First-principles data

the reaction CH3C(CH)CH2* → CH3C(C)CH2* + H* on Al-terminated RuAl(100); rev-vdW-DF2 (remark: this method missed its lab check); activation energy (E_a) relative to the adsorbed reactant state 1.06 eV
dissociation of adsorbed NH into adsorbed H and N on Si/Ti-terminated Ti₅Si₃(0001); optB88-vdW//rev-vdW-DF2 (remark: the same calculation in rev-vdW-DF2 missed its lab check; the program warned about an electronic state); activation energy (E_a) relative to the adsorbed reactant state 1.01 eV
reaction Cu(dmap)2* → Cu(CH3N(CH3)CH2CH(CH2)O)(dmap)* + H* on Al-terminated θ-CuAl2(001) precovered with 15.9 Al per nm², 1.83 nm² cell, dmap: 1-dimethylamino-2-propoxide; optB88-vdW//rev-vdW-DF2 (remark: the same calculation in rev-vdW-DF2 missed its lab check on clean surfaces' barriers; an adsorbed state may be short-lived; the surface itself rearranges; only an estimate, as no saddle converged); activation energy (E_a) relative to the adsorbed reactant state 2.25 eV
reaction Al(CH3)(Cp)* → Al(CH3)* + (Cp)* on Al/Rh-terminated RhAl(110); r2SCAN+rVV10//rev-vdW-DF2 (remark: the same calculation in rev-vdW-DF2 missed its lab check); activation energy (E_a) relative to the adsorbed reactant state 0.34 eV